Within r2SCAN+rVV10, Bi₂SnSr₂ (space group No. 127) is found to have a formation energy of -0.73 eV per atom.
CaGe₂Mn₂ (space group No. 139) was studied in GGA-PBEsol, where its formation energy equals -0.33 eV per atom.
Within r²SCAN, MgHgZn2Se4 (space group I-42m) is found to have a formation energy of -0.84 eV per atom.
Within r²SCAN, Zr6CoAl2 (space group P-62m) is found to have a formation energy of -0.33 eV per atom.
HNiZr₃ (space group No. 63) was studied in r²SCAN, where its formation energy equals -0.34 eV per atom.
Within r²SCAN, Al₄La₂O₉ (space group No. 55) is found to have a formation energy of -3.40 eV per atom.
KNiAsO4 (space group R-3) was studied in r2SCAN+U, where its formation energy equals -1.68 eV per atom.
Within r²SCAN, Hf₂N₂Ni (space group No. 139) is found to have a formation energy of -1.56 eV per atom.
triclinic B₂Mg₂O₅ was studied in HSE, where its formation energy equals -2.73 eV per atom.
AgAlTe₂ (space group No. 115) was studied in r²SCAN, where its formation energy equals -0.41 eV per atom.
AuO₃Se (space group No. 2) was studied in HSE06+D3, where its formation energy equals -0.35 eV per atom.
Within r2SCAN+rVV10, MgO₅Sn₂ (space group No. 63) is found to have a formation energy of -2.15 eV per atom.
Within r²SCAN, CdGa4As4S (space group R3m) is found to have a formation energy of -0.52 eV per atom.
Within r2SCAN+rVV10, HfLiSe₂ (space group No. 164) is found to have a formation energy of -1.48 eV per atom.
B₄LuNb₂ (space group No. 71) was studied in r²SCAN, where its formation energy equals -0.79 eV per atom.
Ca₃N₃Ta (space group No. 63) was studied in r²SCAN, where its formation energy equals -1.25 eV per atom.
BaLu₂O₄ (space group No. 62) was studied in r²SCAN, where its formation energy equals -3.58 eV per atom.
Within r²SCAN, CuGaS₄Zn₂ (space group No. 82) is found to have a formation energy of -0.84 eV per atom.
Within optB88-vdW, Th2SI2 (space group R-3m) is found to have a formation energy of -1.46 eV per atom.
Within r²SCAN, Mg4CdSe5 (space group P3m1) is found to have a formation energy of -1.33 eV per atom.
Within r2SCAN+rVV10, Al₃ZnZr₂ (space group No. 166) is found to have a formation energy of -0.58 eV per atom.
RhSnY (space group No. 189) was studied in r²SCAN, where its formation energy equals -0.95 eV per atom.
Within r²SCAN, SSc₄ (space group No. 166) is found to have a formation energy of -0.79 eV per atom.
cristobalite-type BO₄P (space group No. 82) was studied in rev-vdW-DF2, where its formation energy equals -2.38 eV per atom.